AM05 gives B2Al2NP3 in P3m1 (+1% uniaxial deformation along [11-20]) a density of states within about 0.2 eV of the Fermi level of 0.072 states/eV per atom. r²SCAN predicts that YPt2NiGa4 in R-3m has a formation energy of -0.69 eV/atom. r²SCAN+D3(BJ) gives HfH2S2 in C2/m (fixed HfH2Se2 cell) a shear modulus (Hill average) of 12.57 GPa and a Young's modulus (Hill average) of 28.27 GPa. HSE gives ordered W0.5Mo2.5Al in P-4m2 a theoretical band gap of 0.00 eV. HSE gives Ir5Au in P4/mmm a theoretical band gap of 0.00 eV. AM05 gives ordered In0.5Al0.5P0.5As0.5 in Pmm2 (under 1.5 GPa pressure) a hole mass (harmonic mean over directions) of 0.199 m_e. GGA-PBEsol predicts that scheelite-type strontium tungsten oxide (sheared by +3% between the [001] and [100] axes) (remark: doubtful) has a hole mass (harmonic mean over directions) of 2.406 m_e. r²SCAN predicts that ScZr3Co8 in R3m (remark: doubtful: a missing or small moment may come from starting with too little spin, or none) has a density of states within about 0.4 eV of the Fermi level of 1.204 states/eV per atom. r²SCAN predicts that CaGaF5 in Immm (remark: doubtful) has a hole mass (harmonic mean over directions) of 7.001 m_e. r²SCAN gives Sn3SeTe2 in P-3m1 (17% unlike-species pairs, P3m1 ordering) a volume of 30.5 Å³/atom. r²SCAN gives PbMnWO6 in P312 (fixed BaMnWO6 cell) a magnetic moment of 0.33 μB/atom. rev-vdW-DF2 predicts that krypton in Im-3m has an onset of strong absorption (10 per μm) of 7.657 eV, a reflectance at 589 nm of 3.800 %, a refractive index at 589 nm of 1.484, an extinction coefficient at 589 nm of 0.000, a refractive index at 193 nm of 1.657 and an extinction coefficient at 193 nm of 0.000. Measurements on Kr (solid, Fm-3m) find a refractive index of 1.367 (at 589 nm, 67 K). PBEsol+SOC gives FeIr3 in P63/mmc (remark: not the ground state) a theoretical band gap of 0.00 eV. HSE06+D3(BJ) predicts that C20H8S2 in P21/c (remark: doubtful: the result may have an error that comes from the set-up or the analysis) has an electron effective mass of 7.60 m_e. r²SCAN predicts that Ca2PtO4 in Cmmm (under 3 GPa pressure) has a volume of 14.1 Å³/atom. HSE predicts that Au2CuIn4 in R-3m has a lowest optical phonon at the zone centre (negative if imaginary) of 44.92 cm⁻¹.